At the ωB97M-V//ωB97X-D3(BJ) level, the gas-phase dissociation GaMe(CF3)⁻ → GaMe + CF3⁻ (remark: not checked against measurements) shows an E_diss at 0 K of 1.51 eV. According to ωB97M-V//ωB97X-D3(BJ), the gas-phase dissociation GaCl2(NSi2H6)⁺ → GaCl2 + NSi2H6⁺ (rearranged) (remark: not checked against measurements) has an E_diss at 0 K of 0.23 eV. According to ωB97M-V//ωB97X-D3(BJ), the gas-phase dissociation Rh(Me-amd)(CO)⁺ → Rh(CO)⁺ + Me-amd (Me-amd: N,N'-dimethylacetamidinato) (remark: not checked against measurements) has an E_diss at 0 K of 3.87 eV. According to ωB97M-V//ωB97X-D3(BJ), the gas-phase dissociation SbH2(NHMe)⁻ → SbH2⁻ + NHMe (remark: not checked against measurements; the ion is at best metastable) has an E_diss at 0 K of 0.61 eV. According to ωB97M-V//ωB97X-D3(BJ), the gas-phase reaction SeF4⁻ → SeF3 + F⁻ (remark: not checked against measurements) has an E_diss at 0 K of 2.79 eV. According to ωB97M-V//ωB97X-D3(BJ), the dissociation of In(OH)⁺ into In⁺ and OH in the gas phase (remark: not checked against measurements) has an E_diss at 0 K of 0.66 eV. According to ωB97M-V//ωB97X-D3(BJ), the gas-phase dissociation SnF4(NCMe)⁺ (rearranged) → SnF3(NCMe)⁺ + F (NCMe: acetonitrile) (remark: not checked against measurements) has an E_diss at 0 K of 1.19 eV. According to ωB97M-V//ωB97X-D3(BJ), the gas-phase dissociation Ni(CO)2(NCMe)⁺ → Ni(CO)(NCMe) + CO⁺ (NCMe: acetonitrile) (remark: not checked against measurements; the double hybrid and the other functionals disagree) has an E_diss at 0 K of 9.09 eV. According to ωB97M-V//ωB97X-D3(BJ), the Te(NCO) + NCO⁺ product channel in the gas-phase dissociation of Te(NCO)2⁺ (remark: not checked against measurements) has an E_diss at 0 K of 5.57 eV. According to ωB97M-V//ωB97X-D3(BJ), the gas-phase dissociation SnEt4⁺ → SnEt3⁺ + C2H5 (remark: not checked against measurements) has an E_diss at 0 K of 0.93 eV. At the ωB97M-V//ωB97X-D3(BJ) level, the gas-phase dissociation SnH3Ph⁺ → SnH2Ph + H⁺ (remark: not checked against measurements) shows an E_diss at 0 K of 7.80 eV. At the ωB97M-V//ωB97X-D3(BJ) level, the gas-phase dissociation Hf(MeCp)2(OMe)⁺ → Hf(MeCp)2 + OCH3⁺ (rearranged) (remark: not checked against measurements; a ground state's spin is unsure) shows an E_diss at 0 K of 7.05 eV.